Calculations on C at the P position (C_P) in tetragonal Ta₄CoP (#97) (1 in 4) with PET-OMat-S (machine-learned potential) yield an energy of substitution of 2.61 eV.
Calculations on Si substituting for Ge in Co6BGe2 (P-62m) (1 in 6) with HSE06 (remark: doubtful: it includes the strain energy of another functional's geometry) yield an energy of substitution of -1.00 eV.
Calculations on Pb at the Si position (Pb_Si) in tetragonal NpNi₂Si₂ (#139) (1 in 16) with SevenNet-0 (machine-learned potential) yield an energy of substitution of 2.44 eV.
With r²SCAN, we obtain for Au at the Ir position (Au_Ir) (site 1 of 2) in orthorhombic TaIr (#51) (1 in 12) an energy of substitution of 1.33 eV.
Calculations on Cd substituting for Ga in Ta5GaSi2 (Fmmm) (1 in 4) with HSE06 (remark: doubtful: it includes the strain energy of another functional's geometry) yield an energy of substitution of 2.32 eV.
With r²SCAN, we obtain for Zn at the Al position (Zn_Al) in tetragonal Ca₂AlO₄ (#139) (1 in 5) an energy of substitution of 6.62 eV.
Calculations on Sb substituting for Si (site 1 of 3) in Co2MoSi3 (R3m) (1 in 12) with HSE06 (remark: doubtful: it includes the strain energy of another functional's geometry) yield an energy of substitution of 1.96 eV.
Calculations on Mn at the Hf position (Mn_Hf) in rhombohedral HfTi₄Al₂C₃ (#160) (1 in 4) with MACE-MPA-0 (machine-learned potential) yield an energy of substitution of 0.62 eV.
Calculations on As at the Si position (As_Si) in trigonal LaGa₂Si₂ (#164) (1 in 18) with LDA (remark: doubtful: it includes the strain energy of another functional's geometry) yield an energy of substitution of -0.71 eV.
Calculations on Al at the Sn position (Al_Sn) (site 3 of 3) in monoclinic SrSn₅Te₆ (#12) (1 in 15) with optB88-vdW (remark: doubtful: it includes the strain energy of another functional's geometry) yield an energy of substitution of 0.32 eV.
With HSE06, we obtain for Ir at the Ge position (Ir_Ge) in stannite copper zinc germanium selenide (#121) (1 in 4) (remark: doubtful: it includes the strain energy of another functional's geometry) an energy of substitution of 2.24 eV.
With PBEsol, we obtain for Bi substituting for Nb (12-fold site) in Nb5Te4 (I4/m) (1 in 15) an energy of substitution of 2.75 eV.